Q: What does r²SCAN on HSE06 geometries give for Zn on Al's site next to a vacancy of Al in wurtzite AlN (P63mc) (charge -1, spin 3/2, about Cs symmetry, nucleus: N with 3 Al at 1.84 Å, 3.24 Å from the atom with the most spin)?
A: The quadrupole coupling eQVzz/h of ¹⁴N is 2.15 MHz and the net spin on the atom (in its Voronoi cell) is 0.366 electrons.